Calculated properties

PET-OMAD-S (machine-learned potential) gives neutral antisite Ga on the In sublattice (site 2 of 3) in rhombohedral ordered In1.5Ga0.5O3 [R3, No. 146] (40-site supercell, all Δμ = 0 relative to the elemental phases) a formation energy E_f of -0.5 eV.
MACE-MPA-0 (machine-learned potential) predicts that a neutral Ge vacancy defect (site 6 of 6) in rhombohedral Ge5Si [R3, No. 146] (Ge-rich environment, 24 atoms per supercell) has a formation energy E_f of 2.3 eV.
PBE predicts that neutral antisite Si on the Ge sublattice (site 2 of 5) in monoclinic ordered Ge0.3125Si0.6875 [Pm, No. 6] (Ge-rich environment, 32 atoms per supercell) has a formation energy E_f of -0.1 eV.
PBEsol+D3(BJ) gives neutral antisite Se on the Te sublattice (site 4 of 5) in monoclinic Sb6SeTe8 [Cm, No. 8] (30-site supercell, all Δμ = 0 relative to the elemental phases) (remark: doubtful: it includes the strain energy of another functional's geometry) a formation energy E_f of 0.0 eV.
PBEsol gives a neutral Cd vacancy defect in rhombohedral ordered Mg0.5Cd0.5SnO3 [R3, No. 146] (40-site supercell, all Δμ = 0 relative to the elemental phases) a formation energy E_f of 5.7 eV.
PBEsol predicts that a neutral Sc vacancy defect in orthorhombic ScZrGa2Ge2 [Amm2, No. 38] (36-site supercell, all Δμ = 0 relative to the elemental phases) has a formation energy E_f of 2.8 eV.
PBE predicts that a neutral N vacancy defect (site 3 of 4) in trigonal TiMo7N8 [P3m1, No. 156] (32-site supercell, all Δμ = 0 relative to the elemental phases) (remark: doubtful: it includes the strain energy of another functional's geometry) has a formation energy E_f of 1.9 eV.
SevenNet-l3i5 (machine-learned potential) predicts that a neutral O vacancy (4-fold site) in InAlO3 [R32] (40-atom cell, from the pure elements) has a formation energy E_f of 3.6 eV.
MACE-MPA-0 (machine-learned potential) gives a neutral Ta vacancy defect (site 1 of 2) in trigonal Ta2NbWC4 [P3m1, No. 156] (32-site supercell, all Δμ = 0 relative to the elemental phases) a formation energy E_f of 3.8 eV.
SevenNet-l3i5+D3(BJ) (machine-learned potential) predicts that a neutral Mo-on-W antisite in WMoSe4 [P-6m2] (24-atom cell, from the pure elements) has a formation energy E_f of -0.3 eV.
SevenNet-l3i5 (machine-learned potential) gives a neutral Al vacancy defect (site 2 of 3) in rhombohedral LuAl3O6 [R3, No. 146] (40-site supercell, all Δμ = 0 relative to the elemental phases) a formation energy E_f of 11.0 eV.
PBE gives a neutral Se vacancy defect in chalcopyrite CuGaSe2 [I-42d, No. 122] (32-site supercell, all Δμ = 0 relative to the elemental phases) (remark: doubtful: it includes the strain energy of another functional's geometry) a formation energy E_f of 2.2 eV.
PBE gives a neutral O vacancy defect (site 4 of 4) in monoclinic LaYTa2O8 [C2, No. 5] (24-site supercell, all Δμ = 0 relative to the elemental phases) (remark: doubtful: it includes the strain energy of another functional's geometry) a formation energy E_f of 6.3 eV.
PET-OMat-S (machine-learned potential) predicts that a neutral Al vacancy defect (site 2 of 6) in monoclinic Al6PAs3Sb2 [Cm, No. 8] (36-site supercell, all Δμ = 0 relative to the elemental phases) has a formation energy E_f of 3.4 eV.
PBEsol gives a neutral O interstitial in rhombohedral ordered Al0.5In0.5GaO3 [R3, No. 146] (40-site supercell, all Δμ = 0 relative to the elemental phases) a formation energy E_f of 2.3 eV.
PET-OMat-S (machine-learned potential) gives a neutral H interstitial in delafossite AgInO2 [R-3m] (28-atom cell, from the pure elements) a formation energy E_f of 0.3 eV.